Computed values

1T-zirconium ditelluride by r2SCAN+D4 => reflectivity R(λ = 633 nm) 49 %, solar absorption efficiency of a flat surface 58 %
BaSrNb2O6 (P4/mmm) by r²SCAN => reflectivity R(λ = 633 nm) 80 %, avg. imaginary dielectric constant from band-to-band transitions (800–2500 nm) 0.4, spectrally averaged (700–1350 nm) volume-normalised absorption of a small nanosphere in water 52.9 μm² per μm³, spectrally averaged (400–700 nm) volume-normalised absorption of a small nanosphere in water 11.0 μm² per μm³
tetragonal Pt3Be4 (I4/mmm, #139), wavelength: 633, thickness: 10 by r2SCAN+rVV10 => reflectivity R(λ = 633 nm) 54 %, −ε′/ε″ (633 nm) 0.00, lightness in CIE L*a*b* colour space 77, a* 2, b* component in CIE L*a*b* color space 4, chroma C* 5
hexagonal BiTaS2 (P-6m2, #187), wavelength: 633, thickness: 10 by r2SCAN+rVV10 => reflectivity R(λ = 633 nm) 46 %, −ε′/ε″ (633 nm) 0.17, lightness in CIE L*a*b* colour space 70, a* 5, b* component in CIE L*a*b* color space 1, chroma C* 5
Zr4CN2S2 (R-3m), wavelength: 633, thickness: 10 by GGA-PBE => reflectivity R(λ = 633 nm) 27 %, −ε′/ε″ (633 nm) 0.00, lightness in CIE L*a*b* colour space 61, a* -1, b* component in CIE L*a*b* color space -6, chroma C* 6
orthorhombic NiTa2Se5, wavelength: 633, thickness: 10 by r2SCAN+rVV10 => reflectivity R(λ = 633 nm) 38 %, −ε′/ε″ (633 nm) 0.00, lightness in CIE L*a*b* colour space 68, a* 0.00, b* component in CIE L*a*b* color space 4, chroma C* 4